Relaxed structures from a DFT study of the etch step (*N)2(*NH)GeF + HCl(g) → (*N)2GeClF···*NH2 (HCl adding across the Ge-N back bond (to *NH); Ge in place of the reacting Si atom) on β-Si3N4(0001) with 6.0 NH2 and 6.0 NH per nm²

They can include metastable forms, forms that only their symmetry keeps from distorting, and reference structures, such as a clean host or a free molecule. Many lattices were held, and may come from another functional. Learned potentials proposed many of the starting structures, and made any amorphous part.

A slab (1 Cl, 1 F, 1 Ge, 44 H, 68 N and 44 Si atoms), relaxed in r2SCAN+rVV10 with the first 60 atoms held:
159
Lattice="13.1581 0 0 -6.5791 11.3953 0 0 0 25" pbc="T T F"
H 10.907 0.976 6
H 6.859 1.361 6
H 1.971 1.461 6
H 4.328 4.775 6
H 0.28 5.159 6
H 8.55 5.26 6
H -2.251 8.573 6
H 6.859 8.958 6
H 1.971 9.058 6
H 4.546 1.866 6.36
H -0.657 2.727 6.36
H 9.269 3.005 6.359
H -2.033 5.664 6.36
H 5.922 6.525 6.36
H 2.689 6.803 6.359
H 4.546 9.463 6.36
H -0.657 10.323 6.36
H -3.89 10.602 6.359
N 8.772 0 7.197
Si 10.487 0.212 7.197
Si 7.731 1.379 7.197
Si 1.52 2.207 7.197
N -0.203 2.392 7.197
N 4.609 2.426 7.197
N 8.752 2.779 7.197
N 2.193 3.798 7.197
Si 3.908 4.011 7.197
Si 1.152 5.177 7.197
Si 8.099 6.006 7.197
N -1.97 6.225 7.197
N 6.376 6.191 7.197
N 2.173 6.577 7.197
N -4.386 7.597 7.197
Si -2.672 7.809 7.197
Si 7.731 8.975 7.197
Si 1.52 9.804 7.197
N -0.203 9.989 7.197
N 4.609 10.023 7.197
N -4.406 10.375 7.197
N 4.386 0 8.649
N 10.985 1.02 8.649
N 1.97 1.372 8.649
N 6.783 1.406 8.649
Si 5.059 1.591 8.649
Si -1.152 2.42 8.649
Si 9.251 3.586 8.649
N -2.193 3.799 8.649
N 4.406 4.818 8.649
N 0.203 5.205 8.649
N 8.549 5.171 8.649
Si -1.52 5.389 8.649
Si 5.427 6.218 8.649
Si 2.672 7.384 8.649
N 4.386 7.597 8.649
N -2.173 8.617 8.649
N 1.97 8.969 8.649
N 6.782 9.003 8.649
Si 5.059 9.188 8.649
Si -1.152 10.017 8.649
Si -3.908 11.183 8.649
N 8.767 0.005 10.132
Si 10.484 0.197 10.082
Si 7.732 1.399 10.107
Si 1.509 2.213 10.085
N -0.221 2.39 10.107
N 4.619 2.412 10.097
N 8.762 2.794 10.103
N 2.19 3.8 10.132
Si 3.913 3.999 10.104
Si 1.156 5.193 10.115
Si 8.087 6.004 10.108
N -1.952 6.214 10.098
N 6.362 6.188 10.086
N 2.173 6.598 10.093
N -4.383 7.591 10.117
Si -2.665 7.796 10.104
Si 7.743 8.976 10.097
Si 1.498 9.809 10.099
N -0.223 9.989 10.098
N 4.617 10.016 10.09
N -4.388 10.373 10.088
N 10.98 1.002 11.545
N 1.97 1.35 11.497
Si 5.412 6.209 11.539
Si 2.675 7.421 11.538
N 6.8 9.013 11.545
Si 5.091 9.175 11.537
N 6.793 1.419 11.567
Si 5.066 1.584 11.561
Si -1.178 2.418 11.558
Si 9.246 3.621 11.561
N -2.189 3.806 11.631
N 4.408 4.804 11.552
N 0.23 5.218 11.584
N 8.528 5.184 11.566
Si -1.493 5.393 11.563
N 4.389 7.604 11.613
N -2.175 8.595 11.559
N 1.955 8.993 11.556
Si -1.171 9.995 11.562
Si -3.911 11.172 11.554
N -2.194 11.389 11.657
Si 10.424 0.173 12.929
N 4.524 2.462 12.93
N 8.786 2.711 12.932
N -2.027 6.249 12.936
N 6.4 6.226 12.912
N 2.193 6.587 12.93
N -0.167 10.005 12.944
N 4.555 10.032 12.923
N -4.466 10.354 12.938
Si 7.72 1.387 13.033
Ge 1.548 2.238 13.02
N -0.254 2.367 13.017
Si 3.916 4.065 13.043
Si 8.085 6.02 13.046
Si -2.692 7.821 13.032
Si 7.718 8.957 13.024
Si 1.518 9.79 13.031
Si 1.155 5.25 13.078
N -4.389 7.602 13.143
N 8.755 0.001 13.201
N 2.209 3.891 13.226
H 2.932 6.564 13.632
H 6.041 6.864 13.621
H 4.142 9.389 13.601
H 4.272 1.846 13.697
H -0.628 3.02 13.711
H -2.156 5.628 13.733
H -3.858 10.49 13.741
H -0.537 10.636 13.654
H 9.267 3.019 13.778
H 12.142 0.898 14.368
F 2.071 1.352 14.44
N 6.739 1.351 14.449
N 4.37 4.937 14.446
N -2.247 8.689 14.45
N 6.724 8.837 14.425
N 11.122 0.858 14.482
N 2.094 8.994 14.451
H 6.115 2.13 14.608
H 5.332 5.165 14.647
N 8.312 5.252 14.551
N 0.335 5.415 14.559
H -0.343 6.163 14.617
H 1.801 8.038 14.609
H -1.268 8.85 14.636
H 7.815 4.377 14.665
H 6.112 9.598 14.673
H 10.876 1.847 14.811
H 9.221 5.136 14.987
H -0.025 4.625 15.083
H 10.888 0.226 15.246
H 7.178 8.44 15.237
H 7.237 1.12 15.3
H 3.829 4.739 15.277
H -2.742 8.411 15.287
H 1.983 9.542 15.296
Cl 10.909 3.615 15.549

A slab (1 Cl, 1 F, 1 Ge, 44 H, 68 N and 44 Si atoms), relaxed in r2SCAN+rVV10 with the first 60 atoms held:
159
Lattice="13.1581 0 0 -6.5791 11.3953 0 0 0 25" pbc="T T F"
H 10.907 0.976 6
H 6.859 1.361 6
H 1.971 1.461 6
H 4.328 4.775 6
H 0.28 5.159 6
H 8.55 5.26 6
H -2.251 8.573 6
H 6.859 8.958 6
H 1.971 9.058 6
H 4.546 1.866 6.36
H -0.657 2.727 6.36
H 9.269 3.005 6.359
H -2.033 5.664 6.36
H 5.922 6.525 6.36
H 2.689 6.803 6.359
H 4.546 9.463 6.36
H -0.657 10.323 6.36
H -3.89 10.602 6.359
N 8.772 0 7.197
Si 10.487 0.212 7.197
Si 7.731 1.379 7.197
Si 1.52 2.207 7.197
N -0.203 2.392 7.197
N 4.609 2.426 7.197
N 8.752 2.779 7.197
N 2.193 3.798 7.197
Si 3.908 4.011 7.197
Si 1.152 5.177 7.197
Si 8.099 6.006 7.197
N -1.97 6.225 7.197
N 6.376 6.191 7.197
N 2.173 6.577 7.197
N -4.386 7.597 7.197
Si -2.672 7.809 7.197
Si 7.731 8.975 7.197
Si 1.52 9.804 7.197
N -0.203 9.989 7.197
N 4.609 10.023 7.197
N -4.406 10.375 7.197
N 4.386 0 8.649
N 10.985 1.02 8.649
N 1.97 1.372 8.649
N 6.783 1.406 8.649
Si 5.059 1.591 8.649
Si -1.152 2.42 8.649
Si 9.251 3.586 8.649
N -2.193 3.799 8.649
N 4.406 4.818 8.649
N 0.203 5.205 8.649
N 8.549 5.171 8.649
Si -1.52 5.389 8.649
Si 5.427 6.218 8.649
Si 2.672 7.384 8.649
N 4.386 7.597 8.649
N -2.173 8.617 8.649
N 1.97 8.969 8.649
N 6.782 9.003 8.649
Si 5.059 9.188 8.649
Si -1.152 10.017 8.649
Si -3.908 11.183 8.649
N 8.774 0.006 10.117
Si 10.49 0.205 10.102
Si 7.74 1.394 10.101
Si 1.503 2.216 10.084
N -0.224 2.396 10.106
N 4.618 2.415 10.09
N 8.759 2.8 10.098
N 2.192 3.801 10.137
Si 3.917 4.002 10.114
Si 1.159 5.194 10.11
Si 8.082 6.001 10.105
N -1.955 6.207 10.099
N 6.36 6.196 10.098
N 2.177 6.597 10.101
N 8.774 7.59 10.135
Si -2.661 7.79 10.102
Si 7.743 8.976 10.083
Si 1.511 9.81 10.105
N -0.214 9.977 10.087
N 4.622 10.016 10.094
N -4.39 10.368 10.08
N 1.968 1.342 11.49
Si 5.079 1.572 11.538
N 6.799 9.02 11.546
Si 5.067 9.183 11.547
Si -1.16 9.992 11.541
Si -3.884 11.188 11.52
N 10.992 0.99 11.564
N 6.797 1.417 11.551
Si -1.174 2.402 11.572
Si 9.239 3.607 11.564
N 4.419 4.794 11.572
N 0.227 5.22 11.576
N 8.528 5.186 11.568
Si -1.496 5.383 11.565
Si 5.406 6.209 11.558
Si 2.662 7.424 11.557
N 4.383 7.605 11.623
N -2.172 8.589 11.558
N 1.958 8.997 11.565
N -2.179 11.381 11.609
N 10.962 3.798 11.654
N 4.519 2.413 12.901
N 8.74 2.727 12.941
N -2.024 6.246 12.942
N 6.422 6.28 12.928
N 2.178 6.571 12.949
Si 7.799 8.968 12.932
N -0.182 10.007 12.925
N -4.378 10.337 12.909
Si 10.463 0.22 13.031
Si 7.719 1.354 13.022
Ge 1.568 2.228 13.025
N -0.224 2.396 13.006
Si 8.1 6.013 13.035
Si -2.66 7.826 13.036
N 4.589 10.044 12.954
Si 3.952 4.012 13.072
Si 1.159 5.215 13.051
Si 1.503 9.806 13.053
N 2.19 11.386 13.148
N 2.239 3.889 13.233
N -4.382 7.604 13.209
H 9.495 2.674 13.628
H -0.506 3.15 13.637
H -2.431 5.615 13.633
H -0.548 10.643 13.631
H 4.388 1.821 13.713
H 2.789 6.765 13.742
H 4.291 9.39 13.683
H -3.683 10.385 13.652
H 5.919 6.595 13.761
H 6.214 10.1 14.218
N 10.873 1.101 14.448
F 2.06 1.307 14.432
N 6.731 1.279 14.432
N 0.152 5.116 14.444
N 8.634 5.182 14.444
N 6.829 9.305 14.449
H 8.365 4.212 14.547
N -2.233 8.714 14.45
H 11.827 1.383 14.616
N 4.583 4.564 14.551
H 5.589 4.672 14.585
H -0.536 5.838 14.603
H 1.356 8.125 14.649
H -1.257 8.929 14.606
N 1.761 9.048 14.56
H 6.18 2.076 14.719
H 6.157 8.58 14.845
H 4.179 5.351 15.047
H 2.665 9.024 15.022
H 7.16 0.826 15.229
H 7.469 9.591 15.189
H 10.387 0.832 15.293
H 0.639 4.865 15.296
H 8.527 5.689 15.312
H -2.665 8.371 15.3
Cl 4.594 7.652 15.528

A slab (1 F, 1 Ge, 43 H, 68 N and 44 Si atoms), relaxed in r2SCAN+rVV10 with the first 60 atoms held:
157
Lattice="13.1581 0 0 -6.5791 11.3953 0 0 0 25" pbc="T T F"
H 10.907 0.976 6
H 6.859 1.361 6
H 1.971 1.461 6
H 4.328 4.775 6
H 0.28 5.159 6
H 8.55 5.26 6
H -2.251 8.573 6
H 6.859 8.958 6
H 1.971 9.058 6
H 4.546 1.866 6.36
H -0.657 2.727 6.36
H 9.269 3.005 6.359
H -2.033 5.664 6.36
H 5.922 6.525 6.36
H 2.689 6.803 6.359
H 4.546 9.463 6.36
H -0.657 10.323 6.36
H -3.89 10.602 6.359
N 8.772 0 7.197
Si 10.487 0.212 7.197
Si 7.731 1.379 7.197
Si 1.52 2.207 7.197
N -0.203 2.392 7.197
N 4.609 2.426 7.197
N 8.752 2.779 7.197
N 2.193 3.798 7.197
Si 3.908 4.011 7.197
Si 1.152 5.177 7.197
Si 8.099 6.006 7.197
N -1.97 6.225 7.197
N 6.376 6.191 7.197
N 2.173 6.577 7.197
N -4.386 7.597 7.197
Si -2.672 7.809 7.197
Si 7.731 8.975 7.197
Si 1.52 9.804 7.197
N -0.203 9.989 7.197
N 4.609 10.023 7.197
N -4.406 10.375 7.197
N 4.386 0 8.649
N 10.985 1.02 8.649
N 1.97 1.372 8.649
N 6.783 1.406 8.649
Si 5.059 1.591 8.649
Si -1.152 2.42 8.649
Si 9.251 3.586 8.649
N -2.193 3.799 8.649
N 4.406 4.818 8.649
N 0.203 5.205 8.649
N 8.549 5.171 8.649
Si -1.52 5.389 8.649
Si 5.427 6.218 8.649
Si 2.672 7.384 8.649
N 4.386 7.597 8.649
N -2.173 8.617 8.649
N 1.97 8.969 8.649
N 6.782 9.003 8.649
Si 5.059 9.188 8.649
Si -1.152 10.017 8.649
Si -3.908 11.183 8.649
N 8.769 0.005 10.127
Si 10.49 0.201 10.101
Si 7.736 1.394 10.103
Si 1.506 2.214 10.084
N -0.221 2.396 10.105
N 4.617 2.415 10.094
N 8.759 2.795 10.095
N 2.192 3.803 10.141
Si 3.916 4.002 10.106
Si 1.158 5.195 10.107
Si 8.086 6.005 10.101
N -1.957 6.212 10.094
N 6.362 6.192 10.09
N 2.181 6.594 10.097
N 8.774 7.592 10.127
Si -2.665 7.797 10.102
Si 7.738 8.977 10.099
Si 1.506 9.809 10.099
N -0.219 9.989 10.093
N 4.617 10.013 10.092
N -4.388 10.37 10.086
N 1.984 1.348 11.49
N 6.795 9.009 11.55
Si -3.9 11.171 11.545
N 10.981 1.002 11.557
N 6.788 1.424 11.556
Si 5.067 1.583 11.554
Si -1.176 2.405 11.567
Si 9.243 3.606 11.558
N 4.421 4.807 11.557
N 0.219 5.223 11.567
N 8.531 5.178 11.556
Si -1.506 5.392 11.56
Si 5.422 6.217 11.553
Si 2.671 7.415 11.553
N 4.389 7.603 11.64
N -2.173 8.603 11.553
N 1.956 8.983 11.552
Si 5.079 9.19 11.554
Si -1.159 9.999 11.557
N -2.194 3.803 11.651
N -2.186 11.389 11.651
N 4.529 2.457 12.927
N 8.748 2.727 12.937
N 6.427 6.233 12.932
N -2.025 6.263 12.932
N 2.172 6.566 12.948
N -0.156 9.998 12.938
N 4.564 10.054 12.934
N -4.446 10.353 12.93
Si 10.469 0.226 13.025
Si 7.719 1.365 13.017
Ge 1.557 2.223 13.017
N -0.231 2.389 13.005
Si 3.927 4.057 13.037
Si 1.139 5.213 13.039
Si 8.12 6.021 13.016
Si -2.686 7.84 13.025
Si 7.716 8.974 13.022
Si 1.537 9.805 13.02
N 8.762 0.001 13.175
N 2.224 3.887 13.239
N -4.389 7.612 13.178
H 9.504 2.676 13.621
H -0.519 3.136 13.64
H -2.443 5.631 13.618
H 2.929 6.522 13.63
H 6.091 6.919 13.611
H 4.171 9.418 13.627
H -0.521 10.644 13.638
H 4.273 1.835 13.688
H -3.832 10.487 13.728
N 10.874 1.113 14.449
N 6.719 1.313 14.429
F 2.112 1.357 14.44
N 4.399 4.934 14.441
N 0.127 5.115 14.43
N 8.682 5.185 14.42
N -2.235 8.718 14.438
N 6.714 8.891 14.427
N 2.101 8.994 14.438
H 11.849 1.321 14.619
H 6.128 2.113 14.609
H 8.378 4.23 14.55
H 5.375 5.159 14.571
H -0.565 5.835 14.579
H 1.785 8.05 14.607
H -1.252 8.879 14.608
H 6.083 9.668 14.574
H 10.411 0.786 15.287
H 7.215 1.043 15.269
H 3.959 4.628 15.299
H 0.6 4.854 15.285
H 8.626 5.716 15.279
H -2.719 8.445 15.282
H 7.228 8.685 15.275
H 2.074 9.552 15.282

A slab (1 Cl, 1 F, 1 Ge, 44 H, 68 N and 44 Si atoms), relaxed in r2SCAN+rVV10 with the first 60 atoms held:
159
Lattice="13.1581 0 0 -6.5791 11.3953 0 0 0 25" pbc="T T F"
H 10.907 0.976 6
H 6.859 1.361 6
H 1.971 1.461 6
H 4.328 4.775 6
H 0.28 5.159 6
H 8.55 5.26 6
H -2.251 8.573 6
H 6.859 8.958 6
H 1.971 9.058 6
H 4.546 1.866 6.36
H -0.657 2.727 6.36
H 9.269 3.005 6.359
H -2.033 5.664 6.36
H 5.922 6.525 6.36
H 2.689 6.803 6.359
H 4.546 9.463 6.36
H -0.657 10.323 6.36
H -3.89 10.602 6.359
N 8.772 0 7.197
Si 10.487 0.212 7.197
Si 7.731 1.379 7.197
Si 1.52 2.207 7.197
N -0.203 2.392 7.197
N 4.609 2.426 7.197
N 8.752 2.779 7.197
N 2.193 3.798 7.197
Si 3.908 4.011 7.197
Si 1.152 5.177 7.197
Si 8.099 6.006 7.197
N -1.97 6.225 7.197
N 6.376 6.191 7.197
N 2.173 6.577 7.197
N -4.386 7.597 7.197
Si -2.672 7.809 7.197
Si 7.731 8.975 7.197
Si 1.52 9.804 7.197
N -0.203 9.989 7.197
N 4.609 10.023 7.197
N -4.406 10.375 7.197
N 4.386 0 8.649
N 10.985 1.02 8.649
N 1.97 1.372 8.649
N 6.783 1.406 8.649
Si 5.059 1.591 8.649
Si -1.152 2.42 8.649
Si 9.251 3.586 8.649
N -2.193 3.799 8.649
N 4.406 4.818 8.649
N 0.203 5.205 8.649
N 8.549 5.171 8.649
Si -1.52 5.389 8.649
Si 5.427 6.218 8.649
Si 2.672 7.384 8.649
N 4.386 7.597 8.649
N -2.173 8.617 8.649
N 1.97 8.969 8.649
N 6.782 9.003 8.649
Si 5.059 9.188 8.649
Si -1.152 10.017 8.649
Si -3.908 11.183 8.649
N 8.772 0.006 10.116
Si 10.494 0.201 10.107
Si 7.742 1.391 10.085
Si 1.501 2.214 10.084
N -0.225 2.397 10.11
N 4.616 2.42 10.089
N 8.756 2.797 10.101
N 2.189 3.802 10.142
Si 3.912 4.006 10.105
Si 1.155 5.196 10.11
Si 8.089 6.006 10.102
N -1.951 6.217 10.1
N 6.364 6.187 10.09
N 2.181 6.593 10.098
N -4.38 7.59 10.115
Si -2.664 7.801 10.104
Si 7.736 8.97 10.096
Si 1.514 9.809 10.099
N -0.213 9.995 10.097
N 4.618 10.012 10.089
N -4.39 10.367 10.09
N 1.988 1.354 11.494
N 6.78 1.403 11.533
Si 5.057 1.579 11.537
N 1.985 8.994 11.545
N 6.792 8.984 11.538
Si 5.079 9.182 11.548
Si -3.904 11.169 11.544
N 10.974 1 11.563
Si -1.19 2.401 11.572
Si 9.239 3.615 11.565
N 4.428 4.798 11.559
N 0.221 5.221 11.574
N 8.537 5.186 11.557
Si -1.503 5.397 11.569
Si 5.428 6.211 11.555
Si 2.676 7.417 11.553
N 4.392 7.593 11.641
N -2.187 8.62 11.559
Si -1.154 10.009 11.56
N -2.194 11.394 11.631
N -2.199 3.808 11.663
Si 7.765 1.336 12.935
N 4.536 2.44 12.939
N 8.697 2.746 12.938
N 6.424 6.201 12.939
N 2.165 6.573 12.948
N -0.152 10.013 12.943
N 4.591 10.056 12.922
N -4.45 10.346 12.934
Ge 1.537 2.246 13.002
N -0.24 2.386 13.008
Si 3.936 4.06 13.043
Si 1.142 5.216 13.048
Si 8.119 6.01 13.032
N -2.007 6.275 12.952
Si -2.706 7.836 13.018
Si 7.7 8.968 13.018
Si 1.54 9.794 13.025
Si 10.494 0.22 13.061
N 8.755 7.614 13.129
N 2.193 11.387 13.14
N 2.233 3.888 13.24
H 4.093 1.811 13.606
H -2.473 5.641 13.608
H 6.065 6.849 13.64
H 9.316 2.836 13.744
H -0.54 3.112 13.661
H 2.904 6.566 13.65
H 4.273 9.431 13.66
H -0.707 9.68 13.741
H -4.285 10.853 13.796
H 5.973 2.092 14.266
F 2.138 1.336 14.399
N 6.739 1.424 14.426
N 0.14 5.088 14.436
N 8.727 5.258 14.445
N 6.737 8.909 14.44
N 10.909 0.952 14.525
N 4.411 4.912 14.454
N -2.138 8.638 14.457
N 2.072 9.013 14.454
H 5.39 5.095 14.622
H -0.613 5.741 14.583
H 6.335 0.516 14.651
H 11.839 1.292 14.703
H 1.768 8.081 14.684
H 6.124 9.683 14.658
H 8.474 4.347 14.818
H -2.834 9.126 15.005
H -1.563 8.075 15.071
H 10.221 1.308 15.186
H 7.372 1.777 15.242
H 8.89 5.891 15.218
H 3.937 4.619 15.299
H 0.581 4.794 15.295
H 7.203 8.563 15.268
H 2.199 9.599 15.268
Cl 8.635 2.535 16.381
